Task: estimate the DFT (PBEsol) result for a (100)-oriented tetragonal RuCuAg surface (I4mm) (3.9 Å film).
Answer: density of states within about 0.2 eV of the Fermi level 1.337 states/eV per atom

Q: What does DFT (PBEsol) give for a Lu_Y center in tetragonal MgY₂Ge₂ (P4/mbm) (1 in 12)?
A: The density of states within about 0.4 eV of the Fermi level is 0.319 states/eV per atom.

Q: What does PBE+D3(BJ) give for a two-dimensional (2D) nanosheet of monoclinic Ge₂AsP (Cm) (1 layer)?
A: The cleavage energy is 0.48 J/m².

Task: estimate the DFT (PBEsol) result for the (100) surface of FeCoB2 (I-4m2) (5.8 Å film).
Answer: mean distance to the nearest neighbour 1.910 Å, distance between the film's outermost nuclei 4.316 Å and shortest distance between two atoms 1.754 Å

Task: estimate the DFT (PBEsol) result for a (11-20)-oriented L11 NiCu surface (3.7 Å film).
Answer: mean distance to the nearest neighbour 2.365 Å, distance between the film's outermost nuclei 2.424 Å and shortest distance between two atoms 2.249 Å

Experimentally, HAlO2 (diaspore, Pnma) has a density of 3.4 g/cm³ (specific gravity).
Task: estimate the DFT (PBEsol) result for HAlO2 (Pa-3).
Answer: lattice constant a 4.770 Å, density 3.671 g/cm³, mean distance to the nearest neighbour 1.380 Å and shortest distance between two atoms 1.188 Å

Task: estimate the rigid-ion Morse (force field) result for Mg4ZnO5 (C2/m).
Answer: shear modulus (Hill average) 103.0 GPa, Young's modulus (Hill average) 257.8 GPa, Poisson's ratio (Hill average) 0.251, longitudinal speed of sound in a polycrystal 8.515 km/s, transverse speed of sound in a polycrystal 4.912 km/s and elastic Debye temperature 768.5 K

Task: estimate the DFT (PBEsol) result for orthorhombic NbHf₂VO₈ (C222).
Answer: formation energy -3.08 eV per atom